Calculated properties

| formula | space group | system | method | remark | result |
|---|---|---|---|---|---|
| WCl₅ on clean GaN(101̄0) | - | adsorbed as the whole molecule, 1.01 per square nanometre | HSE06-D3//r2SCAN+rVV10 | not checked against measurements; at best metastable, as a reacted form is lower in r2SCAN+rVV10 | adsorbate binding energy E_b (more negative = stronger binding) -4.80 eV |
| Al₃Ru₂ | No. 139 | vacancy-mediated migration of Ta, substitutional on the Al site, paired with an Al vacancy, chemical potentials limited by the elemental phases or spontaneous vacancy formation, competing compounds neglected | optB86b-vdW on r2SCAN geometries | the same calculation in r2SCAN missed its lab check; a lower, disordered structure isn't counted; diffusion in real samples may be far faster | Q with thermal equilibrium vacancies (Ru-rich limit) 3.19 eV; Q with thermal equilibrium vacancies (Al-rich limit) 4.30 eV |
| alpha-Al₂O₃ | No. 167 | Fe interstitial defect (Feᵢ), total magnetic moment 1 μB for q = +3 and 0 μB for q = +2 | r2SCAN meta-GGA | the spin is unsure; a lower electronic state was found | mass-weighted lattice relaxation ΔQ between the +3 and +2 charge states 1.00 amu^½ Å; maximum atomic displacement between charge states +3 and +2 0.07 Å |
| gaseous dimethylamine (HNMe2) | - | N atom (bonded to H and 2 C), single molecule in vacuum | CCSD(T) with a fixed core hole on r2SCAN+rVV10 geometries | - | ΔE_B(N 1s) relative to N bound to 3 H in NH₃(g) -0.67 eV |